r2SCAN predicts that zincblende cadmium(II) telluride has a high-frequency dielectric constant ε∞ (r2SCAN) of 7.46. In the lab, CdTe (F-43m) shows an electronic permittivity of 7.21 (sphalerite).
r2SCAN gives wolframite-type scandium orthotantalate a high-frequency dielectric constant ε∞ (r2SCAN) of 4.66.
r2SCAN gives InGeSiAs [Pmn21] a high-frequency dielectric constant ε∞ (r2SCAN) of 13.26.
r2SCAN gives rhombohedral YGa(BO3)2 [R-3] a high-frequency dielectric constant ε∞ (r2SCAN) of 3.33.
r2SCAN predicts that tetragonal InAl4Sb5 [I-4] has a high-frequency dielectric constant ε∞ (r2SCAN) of 10.81.
r2SCAN predicts that monoclinic Ba(IO3)2·H2O [C2/c] has a high-frequency dielectric constant ε∞ (r2SCAN) of 3.31.
r2SCAN predicts that tetragonal CsRu(CN)3 [P4bm] has a high-frequency dielectric constant ε∞ (r2SCAN) of 4.02.
r2SCAN gives rhombohedral HfGe4S6 [R3c] a high-frequency dielectric constant ε∞ (r2SCAN) of 10.76.
r2SCAN predicts that tetragonal HgCdBe2Te4 [I-42m] has a high-frequency dielectric constant ε∞ (r2SCAN) of 8.30.
r2SCAN gives rhombohedral Sr7Al6HfO18 [R-3] a high-frequency dielectric constant ε∞ (r2SCAN) of 3.17.
r2SCAN predicts that CuAu-ordered InGaP2 [P-4m2] has a high-frequency dielectric constant ε∞ (r2SCAN) of 9.57.
r2SCAN predicts that SnF3 [R-3] has a high-frequency dielectric constant ε∞ (r2SCAN) of 2.73.
r2SCAN gives monoclinic InGa3N4 [Cm] a high-frequency dielectric constant ε∞ (r2SCAN) of 6.02.
r2SCAN gives tetragonal CuBe2AlTe4 [I-42m] a high-frequency dielectric constant ε∞ (r2SCAN) of 7.66.
r2SCAN predicts that trigonal beryllium selenate [P3_121] has a high-frequency dielectric constant ε∞ (r2SCAN) of 2.86.
r2SCAN predicts that Hg2WO4 [C2/c] has a high-frequency dielectric constant ε∞ (r2SCAN) of 5.44.
r2SCAN gives tetragonal bismuth vanadium tetraoxide [I-42m] a high-frequency dielectric constant ε∞ (r2SCAN) of 5.62.
r2SCAN gives orthorhombic AlSbSe3 [Cmc2_1] a high-frequency dielectric constant ε∞ (r2SCAN) of 8.30.
r2SCAN gives rhombohedral CdGa4ON4 [R3m] a high-frequency dielectric constant ε∞ (r2SCAN) of 5.63.
r2SCAN gives orthorhombic K3TaNb2B6O18 [Pmn2_1] a high-frequency dielectric constant ε∞ (r2SCAN) of 3.11.
r2SCAN gives tetragonal Si3As4 [I-42m] a high-frequency dielectric constant ε∞ (r2SCAN) of 12.97.
r2SCAN gives tetragonal AgMgBeAlTe4 [I-4] a high-frequency dielectric constant ε∞ (r2SCAN) of 6.75.
r2SCAN gives trigonal ZnGa2ZrN4 [P3m1] a high-frequency dielectric constant ε∞ (r2SCAN) of 6.77.
r2SCAN predicts that tetragonal Cs2PbCl2F2 [I4/mmm] has a high-frequency dielectric constant ε∞ (r2SCAN) of 2.86.
r2SCAN predicts that monoclinic Li5SbO5 [C2/m] has a high-frequency dielectric constant ε∞ (r2SCAN) of 3.04.
r2SCAN predicts that cubic ThFe4Sb12 [Im-3] has a high-frequency dielectric constant ε∞ (r2SCAN) of 31.55.
r2SCAN predicts that rhombohedral PbTi2SnO6 [R3m] has a high-frequency dielectric constant ε∞ (r2SCAN) of 6.70.
r2SCAN gives tetragonal MgCdZn2Te4 [I-42m] a high-frequency dielectric constant ε∞ (r2SCAN) of 6.91.
r2SCAN gives CuZn2GaSe4 [I-4] a high-frequency dielectric constant ε∞ (r2SCAN) of 7.70.
r2SCAN gives orthorhombic hafnium carbodiimide [Pbcn] a high-frequency dielectric constant ε∞ (r2SCAN) of 4.11.
r2SCAN predicts that PbF2 [Fm-3m] has a high-frequency dielectric constant ε∞ (r2SCAN) of 3.17. In experiments on it, the electronic permittivity is 2.9 (fluorite, approximate value).
r2SCAN gives cubic YPS [Fd-3m] a high-frequency dielectric constant ε∞ (r2SCAN) of 3.78.